DFT results

a Rh adatom on Cu(111) was studied in RPBE (remark: the same calculation in r2SCAN+rVV10 missed its lab check on metal adatoms; functionals disagree on its spin), where its adsorption energy from the free atom (negative if bound) equals -2.979 eV.

a single Co adatom on the Ru_0.75Ta_0.25 top layer of Ru(0001) was studied in r2SCAN+rVV10 (remark: this method missed its lab check on metal adatoms; the added element's arrangement is assumed), where its adsorption energy from the free atom (negative if bound) equals -4.398 eV.